DFT results

According to PBEsol, indium gallium nitride (In2GaN3) (Imm2) (remark: without LO-TO splitting) has a top zone-centre optical mode of 615 cm^-1.